Simulation summary

At the MACE-MPA-0 (machine-learned potential) level, rock salt YSb (space group Fm-3m) shows a VRH shear modulus G of 35.41 GPa, a Hill Young's modulus E_H of 88.38 GPa, an elastic modulus C11 of 138.9 GPa, an elastic modulus C12 of 18.10 GPa and an elastic modulus C44 of 24.39 GPa.

According to DFT (LDA), ZnScInO4 (space group R3m) has a VRH shear modulus G of 55.95 GPa, a Hill Young's modulus E_H of 151.2 GPa, an elastic modulus C11 of 268.1 GPa, an elastic modulus C12 of 170.5 GPa and an elastic modulus C13 of 105.5 GPa.

At the DFT-PBEsol level, fluorite-type HgF2 shows a VRH shear modulus G of 13.84 GPa, a Hill Young's modulus E_H of 39.72 GPa, an elastic modulus C11 of 151.6 GPa, an elastic modulus C12 of 76.59 GPa and an elastic modulus C44 of 6.02 GPa.

At the Stillinger-Weber (force field) level, ordered HgS0.25Se0.75 (space group Pm) shows a VRH shear modulus G of 20.02 GPa and a Hill Young's modulus E_H of 53.59 GPa.

According to revPBE, B3 ZnO has a VRH shear modulus G of 41.37 GPa, a Hill Young's modulus E_H of 111.9 GPa and an elastic modulus C44 of 63.86 GPa. Experimentally, ZnO (P63mc) has a Young's modulus of 116 GPa (ceramic, 298 K, 1.8% porosity). Experimentally, ZnO (wurtzite, P63mc) has a shear modulus of 46.3 GPa (single crystal, 298 K, Hill average from single-crystal constants, ultrasonic pulse).

According to MACE-MPA-0 (machine-learned potential), CdTe has a VRH shear modulus G of 11.81 GPa, a Hill Young's modulus E_H of 31.65 GPa, an E − E_WZ of 2.01 meV atom⁻¹, a Hill-averaged Poisson ratio of 0.340, a v_L (polycrystal) of 3.000 km s⁻¹ and a polycrystalline shear wave velocity of 1.477 km s⁻¹. Experiment gives it a shear modulus of 14.2 GPa, a Young's modulus of 37 GPa (zincblende), a Poisson's ratio of 0.41 (zincblende), a longitudinal speed of sound of 3.08 km/s and a transverse speed of sound of 1.7 km/s (zincblende, 300 K).

According to DFT-PBE, GaIn2LuO6 (space group R3) has a VRH shear modulus G of 60.95 GPa, a Hill Young's modulus E_H of 161.4 GPa, an elastic modulus C11 of 266.4 GPa, an elastic modulus C12 of 138.8 GPa, an elastic modulus C13 of 95.57 GPa and an elastic modulus C33 of 207.1 GPa.

According to PET-OMat-S (machine-learned potential), Hg5S4Te (space group I-4m2) has a VRH shear modulus G of 13.45 GPa, a Hill Young's modulus E_H of 36.70 GPa, an elastic modulus C11 of 70.83 GPa, an elastic modulus C12 of 24.31 GPa, an elastic modulus C13 of 39.95 GPa and an elastic modulus C33 of 54.92 GPa.

At the DFT-r2SCAN level, GaIn2SbAs2 (space group P3m1) shows a VRH shear modulus G of 28.99 GPa, a Hill Young's modulus E_H of 73.92 GPa, an elastic modulus C11 of 96.70 GPa, an elastic modulus C12 of 36.09 GPa, an elastic modulus C13 of 29.26 GPa and an elastic modulus C33 of 109.8 GPa.

At the PET-MAD-S 1.6 (machine-learned potential) level, GaSc2N3 (space group Immm) (fixed Sc2InN3 cell) shows a VRH shear modulus G of 77.05 GPa and a Hill Young's modulus E_H of 195.9 GPa.

According to SevenNet-0 (machine-learned potential), VKTe2 (space group R3m) has a VRH shear modulus G of 13.86 GPa, a Hill Young's modulus E_H of 36.64 GPa, an elastic modulus C11 of 57.10 GPa, an elastic modulus C12 of 26.41 GPa, an elastic modulus C13 of 23.54 GPa and an elastic modulus C33 of 49.04 GPa.

At the SevenNet-l3i5 (machine-learned potential) level, ZrSnSi2O8 (space group I-4m2) shows a VRH shear modulus G of 85.69 GPa, a Hill Young's modulus E_H of 224.1 GPa, an elastic modulus C11 of 348.3 GPa, an elastic modulus C12 of 57.41 GPa, an elastic modulus C13 of 139.9 GPa and an elastic modulus C33 of 409.2 GPa.